First-principles data

dissociation of adsorbed MoF₅ into adsorbed MoF₄ and F on B-precovered Mo(110) (23.2 B atoms per nm²), slab area 1.12 × 10⁻¹⁴ cm² per cell
functional: rev-vdW-DF2
remark: this method missed its lab check on clean surfaces' barriers; a ligand has nearly left the adsorbed molecule; the saddle has no imaginary mode on a rigid slab
activation energy (E_a) relative to the adsorbed reactant state: 0.07 eV

reaction Ru(chd)* → Ru(cyclo[CH2CHCHCHCHCH])* + H* on Ru(10-15), chd: 1,3-cyclohexadiene
functional: RPBE//rev-vdW-DF2
activation energy (E_a) relative to the adsorbed reactant state: 0.30 eV